Simulation summary

- Pr2O3 (P-3m1, no. 164), -1.5% uniaxial strain along [1-100]: SevenNet-0 (machine-learned potential) energy relative to the unstrained structure 0.832 meV per atom, uniaxial stress (+ tensile, − compressive) -1.175 GPa
- L12 ScIn3: PBEsol+SOC calculated band gap E_g 0.00 eV
- rock-salt InN (Fm-3m, no. 225): GGA-PBEsol shear modulus (VRH average) 102.9 GPa, E_Hill 256.1 GPa, elastic stiffness c11 279.2 GPa, elastic stiffness c12 111.2 GPa, elastic stiffness c44 117.8 GPa, Poisson's ratio (Hill) 0.245
- Al2NP (P-6m2, no. 187): rev-vdW-DF2 (remark: without LO-TO splitting) highest Γ-point phonon frequency 735 cm^-1